clean TiN(100) vs. a-SiO₂ with 4.1 OH/nm², initial uptake of tetrakis(dimethylamido)molybdenum after the inhibitor acetylacetone (enol) (100 Pa; a full layer wherever it stays), partial pressure of the precursor: 10 Pa | transition-state theory on optB88-vdW//r²SCAN+rVV10 (no better than guessing on published processes) (remark: r2SCAN+rVV10 missed its lab check on sticking probabilities; first steps on ideal surfaces, not a film's selectivity; one patch of a glass that a learned potential made; the slab has a lower form; this approach missed its lab check on selectivity; uptake on SiO2 may be too high; uptake on TiN(100) may be too low) | log10 of the uptake rate on TiN(100) over that on SiO2 (150 °C): -44.9 | log10 of the uptake rate on TiN(100) over that on SiO2 (250 °C): -38.4 | log10 of the uptake rate on TiN(100) over that on SiO2 (350 °C): -33.9